At the HSE06 level, trigonal Ac$_2$SeTeH$_2$ (P$\bar{3}$m1) shows an elastic modulus C$_{33}$ of 104.9 GPa, an elastic modulus C$_{44}$ of 45.67 GPa, a ν (Hill average) of 0.222, an aggregate compressional wave velocity V$_P$ of 3.920 km/s, a transverse sound velocity v$_t$ of the polycrystalline aggregate of 2.344 km/s and a θ$_D$ from elastic constants of 269.8 K.
At the r²SCAN level, PtNiSi (P4/nmm) shows an elastic modulus C$_{33}$ of 404.2 GPa, an elastic modulus C$_{44}$ of 74.10 GPa, a ν (Hill average) of 0.349, an aggregate compressional wave velocity V$_P$ of 5.206 km/s, a transverse sound velocity v$_t$ of the polycrystalline aggregate of 2.505 km/s and a θ$_D$ from elastic constants of 359.9 K.
At the rVV10 level, trigonal Hf$_4$ZrS$_8$Te$_2$ (P3m1) shows an elastic modulus C$_{33}$ of 42.56 GPa, an elastic modulus C$_{44}$ of 9.66 GPa and a ν (Hill average) of 0.246.
According to PBEsol, hexagonal Ni$_2$B$_3$ (nickel boride) (P6$_3$/mmc) has an elastic modulus C$_{33}$ of 472.0 GPa, an elastic modulus C$_{44}$ of 173.6 GPa, a ν (Hill average) of 0.329, an aggregate compressional wave velocity V$_P$ of 7.892 km/s, a transverse sound velocity v$_t$ of the polycrystalline aggregate of 3.985 km/s and a θ$_D$ from elastic constants of 659.9 K.
At the PBEsol level, tetragonal Cs$_2$AgGeBr$_5$Cl (I4mm) shows an elastic modulus C$_{33}$ of 51.38 GPa, an elastic modulus C$_{44}$ of 12.70 GPa, a ν (Hill average) of 0.308, an aggregate compressional wave velocity V$_P$ of 3.194 km/s, a transverse sound velocity v$_t$ of the polycrystalline aggregate of 1.683 km/s and a θ$_D$ from elastic constants of 179.7 K.
At the PBEsol level, CaZnBiSb (I4/mmm) shows an elastic modulus C$_{33}$ of 45.09 GPa, an elastic modulus C$_{44}$ of 19.04 GPa, a ν (Hill average) of 0.298, an aggregate compressional wave velocity V$_P$ of 3.143 km/s, a transverse sound velocity v$_t$ of the polycrystalline aggregate of 1.685 km/s and a θ$_D$ from elastic constants of 190.3 K.
At the r²SCAN level, tetragonal Ru-Sn compound RuSn$_2$ (I4/mcm) shows an elastic modulus C$_{33}$ of 217.9 GPa, an elastic modulus C$_{44}$ of 64.86 GPa, a ν (Hill average) of 0.280, an aggregate compressional wave velocity V$_P$ of 4.842 km/s, a transverse sound velocity v$_t$ of the polycrystalline aggregate of 2.676 km/s and a θ$_D$ from elastic constants of 329.4 K.
At the r²SCAN level, tetragonal RbAgC$_2$ (rubidium silver carbide) (P4/mmm) shows an elastic modulus C$_{33}$ of 267.7 GPa, an elastic modulus C$_{44}$ of 1.68 GPa and a ν (Hill average) of 0.298.